## monoclinic HfO2, magnesium–carbon defect pair (Mg_{Hf}–C_{O}), O site (3 × Hf, 2.04–2.14 Å), q = +2
r2SCAN results
remark: such values missed their lab check, which had only other elements
initial-state ΔBE(Hf 4f) vs. defect-free crystal (single atom at r = 2.9 Å from defect center): 0.45 eV
initial-state ΔBE(Hf 4f) vs. defect-free crystal (single atom at r = 3.0 Å from defect center): 0.37 eV
initial-state ΔBE(Hf 4f) vs. defect-free crystal (single atom at r = 3.3 Å from defect center): 0.89 eV
initial-state ΔBE(Hf 4f) vs. defect-free crystal (single atom at r = 3.4 Å from defect center): 0.60 eV
initial-state ΔBE(Hf 4f) vs. defect-free crystal (single atom at r = 4.1 Å from defect center): 0.75 eV

## HfSiO4 [I41/amd], N on O's site next to a vacancy of O, charge +1
r2SCAN results
remark: such values missed their lab check, which had only other elements; the frozen core may make Hf's shifts 10 to 20% too large
initial-state ΔBE(Hf 4f) vs. defect-free crystal (single atom at r = 1.9 Å from defect center): 0.04 eV
initial-state ΔBE(Hf 4f) vs. defect-free crystal (single atom at r = 3.3 Å from defect center): -0.17 eV
initial-state ΔBE(Hf 4f) vs. defect-free crystal (single atom at r = 3.5 Å from defect center): 0.59 eV

## ordered Hf0.5Zr0.5O2 [Pc, no. 7], oxygen–hydrogen defect pair (O_{i}–H_{i}), defect with net charge -3 in the polar orthorhombic polymorph, (001) planes occupied alternately by hafnium and zirconium
r2SCAN results
remark: such values missed their lab check, which had only other elements; the frozen core may make Hf's shifts 10 to 20% too large
initial-state ΔBE(Hf 4f) vs. defect-free crystal (single atom at r = 2.6 Å from defect center): -0.69 eV
initial-state ΔBE(Hf 4f) vs. defect-free crystal (single atom at r = 2.8 Å from defect center): -0.23 eV